First-principles data

- Sc6AsTe3Se2 (space group C2/m, monoclinic): DFT-r2SCAN wavelength of the reflectance dip 510 nm, reflectivity at the dip wavelength 23 %
- La2SnSi2 (space group Cmmm, orthorhombic): DFT-HSE06 calculated band gap 0.00 eV
- LaY6Se8 (space group Fm-3m, cubic): r²SCAN+rVV10 Bader partial charge averaged over La sites 1.59 e, Bader partial charge averaged over Y sites 1.76 e, Bader partial charge averaged over Se sites -1.52 e
- La4Ga3Sn (space group Pmm2, orthorhombic): DFT-r2SCAN ρ_calc 6.26 g/cc
- Ba2LuCu3O6 (space group P4/mmm, tetragonal): DFT-r2SCAN E_f -2.11 eV/atom
- Ba3YTi2O9 (space group P-3m1, trigonal): DFT-r2SCAN shear modulus of elasticity 73.9 GPa, elastic modulus (E) 187 GPa, ν 0.27, ρ_calc 5.79 g/cc, bulk modulus B 135 GPa, Ranganathan–Ostoja-Starzewski anisotropy index 0.02
- PdAu2Zn (space group P4/mmm, tetragonal): DFT-r2SCAN interband part of Im ε(ω) at a photon energy of 3 eV 13, interband part of Im ε(ω) at a photon energy of 5 eV 5.2
- CaScO(BO3) (space group Pnma, orthorhombic): r²SCAN shifted to the HSE06 gap refractive index in the long-wavelength limit 1.78, electronic dielectric constant 3.17, real part of the complex refractive index at 589 nm 1.80, optical birefringence (λ → ∞) 0.017, refractive-index anisotropy at 589 nm 0.016, V-number 52
- Sr3Sc2HfAs6 (space group C2/m, monoclinic): r²SCAN+rVV10 ħω_p 3.18 eV, r.m.s. Fermi speed 4.96 ×10⁵ m/s, figure of merit ρ0λ 25.7 ×10⁻¹⁶ Ω m², plasma frequency along the direction where it is lowest 2.48 eV, Drude plasma energy (maximum over directions) 3.49 eV, resistivity scaling figure of merit ρλ for the best axis 21.5 ×10⁻¹⁶ Ω m²
- Sc3Ge2S (space group Immm): DFT-r2SCAN Bader partial charge averaged over Sc sites 1.60 e, Bader partial charge averaged over Ge sites -1.65 e, Bader partial charge averaged over S sites -1.49 e
- Ir2PtZn4 (space group Cmmm): DFT-r2SCAN DOS at EF with SOC 0.38 per eV per atom, spin-orbit-corrected cohesive energy E_coh 3.72 eV/atom
- Sr2BiAlSe5 (space group Cmc21, orthorhombic): r²SCAN+rVV10 Al–Se nearest-neighbor distance 2.34 Å, Bi–Se nearest-neighbor distance 2.75 Å, Sr–Se nearest-neighbor distance 3.12 Å
- VFe2AlB4 (space group Pmmm, orthorhombic): DFT-r2SCAN magnetization M 0.00 μ_B/atom
- Nb2V3Ir (space group P63/mmc, hexagonal): DFT-r2SCAN real part ε1 of the complex permittivity for 633 nm light 2.8, ε″(633 nm) 36
- RbTlSiTe2S (space group C2/m, monoclinic): r²SCAN+rVV10 average QTAIM atomic volume of Rb 29.5 Å^3, average QTAIM atomic volume of Tl 33.5 Å^3, average QTAIM atomic volume of Si 11.3 Å^3, average QTAIM atomic volume of Te 47.7 Å^3, average QTAIM atomic volume of S 33.6 Å^3
- Li2ScHfPd2In2 (space group P-4m2, tetragonal): DFT-r2SCAN Sc 3d PDOS per atom integrated over occupied states 1.8, barycentre of the filled part of the Sc 3d band referenced to the Fermi energy -1.54 eV, Hf 5d PDOS per atom integrated over occupied states 3.0, barycentre of the filled part of the Hf 5d band referenced to the Fermi energy -1.91 eV, Pd 4d PDOS per atom integrated over occupied states 9.2, barycentre of the filled part of the Pd 4d band referenced to the Fermi energy -3.42 eV
- C9H11FN2O3 (space group P-1, triclinic): r²SCAN+rVV10 bulk modulus B0 15 GPa
- Hf3In (space group I4/mmm, tetragonal): DFT-r2SCAN Bader partial charge averaged over Hf sites 0.41 e, Bader partial charge averaged over In sites -1.24 e
- CuAuTe2 (space group C2/m, monoclinic): r²SCAN+rVV10 interband part of Im ε(ω) at a photon energy of 0.5 eV 17, interband part of Im ε(ω) at a photon energy of 0.75 eV 36, interband part of Im ε(ω) at a photon energy of 1 eV 21, interband part of Im ε(ω) at a photon energy of 1.25 eV 16, interband part of Im ε(ω) at a photon energy of 1.5 eV 17, interband part of Im ε(ω) at a photon energy of 2 eV 20
- Dy3Ga5O12 (space group Ia-3d): DFT-HSE06 (remark: 4f levels left out) calculated band gap 5.29 eV
- Ag6AuSb (space group P4/mmm, tetragonal): DFT-r2SCAN resistivity × MFP, worst axis 13.8 ×10⁻¹⁶ Ω m²
- Sn2SbTe (space group R-3m, rhombohedral): r²SCAN+rVV10 volume 29.7 Å³/atom
- monoclinic KClO3 (space group P21/m): DFT-r2SCAN second-order elastic constant C11 36.5 GPa, second-order elastic constant C12 20.9 GPa, second-order elastic constant C13 10.3 GPa, second-order elastic constant C22 40.4 GPa, second-order elastic constant C23 6.7 GPa, second-order elastic constant C33 32.6 GPa
- PdAs2F8 (space group C2/m): r²SCAN+rVV10 second-order elastic constant C44 -0.1 GPa, second-order elastic constant C55 2.6 GPa, second-order elastic constant C66 12.3 GPa, second-order elastic constant C15 1.2 GPa, second-order elastic constant C25 -1.8 GPa, second-order elastic constant C35 1.2 GPa
- VCoPt2 (space group P4/mmm, tetragonal): DFT-r2SCAN second-order elastic constant C11 333 GPa, second-order elastic constant C12 186 GPa, second-order elastic constant C13 145 GPa, second-order elastic constant C33 348 GPa, second-order elastic constant C44 148 GPa, second-order elastic constant C66 190 GPa
- La2NiPdGe4 (space group Amm2, orthorhombic): DFT-r2SCAN Bader partial charge averaged over La sites 1.54 e, Bader partial charge averaged over Ni sites -0.44 e, Bader partial charge averaged over Pd sites -0.84 e, Bader partial charge averaged over Ge sites -0.45 e
- TiMoB (space group Cmcm, orthorhombic): DFT-r2SCAN average QTAIM atomic volume of Ti 9.0 Å^3, average QTAIM atomic volume of Mo 17.1 Å^3, average QTAIM atomic volume of B 10.3 Å^3
- KMoCl6 (space group Cm, monoclinic): r²SCAN+U+rVV10 Mo–Cl nearest-neighbor distance 2.29 Å, K–Cl nearest-neighbor distance 3.31 Å
- YZnAl4 (space group Cmcm, orthorhombic): DFT-r2SCAN E_f -0.26 eV/atom
- CdVO3F (space group P21/m, monoclinic): DFT-r2SCAN volume 12.4 Å³/atom
- CaPd2Al (space group Pmmn, orthorhombic): DFT-r2SCAN DOS at EF 0.31 per eV per atom
- NaCuThSe3 (space group Cmcm, orthorhombic): r²SCAN + SOC energy separation of the spin-split valence bands 0.00 meV, valence-band spin-splitting constant 0.00 eV Å, magnitude of the conduction-band spin splitting 0.00 meV, conduction-band spin-splitting coefficient α 0.00 eV Å